We ran LDA on GaNiTa (space group P31m, no. 157) and found that its average DOS within approximately ±0.4 eV of the Fermi level is 0.593 states/eV per atom.
When Ba2Ga4PdZn3 (space group P-4m2, no. 115) is calculated with HSEsol, the average DOS within approximately ±0.4 eV of the Fermi level is 0.394 states/eV per atom.
When a neutral As vacancy defect in As2CuO2Y2Zn (space group P-4m2, no. 115) (periodic cell with 32 atoms) is calculated with PBEsol, the average DOS within approximately ±0.4 eV of the Fermi level is 0.207 states/eV per atom.
When CrCuInS4 (space group Imma, no. 74) is calculated with HISS, the average DOS within approximately ±0.4 eV of the Fermi level is 0.057 states/eV per atom, the spin polarization near the Fermi level is 62.95 % and the largest local magnetic moment (spin contribution) is 2.987 Bohr magnetons.